Computed values

With r²SCAN+rVV10, we obtain for a surface Ru atom (bonded to 9 Ru, and to Cl of the adsorbate; level with the adsorbate-free surface's top heavy atom; one of 6 alike) beside intact adsorbed TiCl4 on adsorbate-free Ru(0001) (surface coverage 0.99 nm⁻²) a shortest bond length Ru-Ru of 2.57 Å, a longest bond length Ru-Ru of 2.73 Å and a bond length Ru-Cl (to the adsorbate) of 2.58 Å.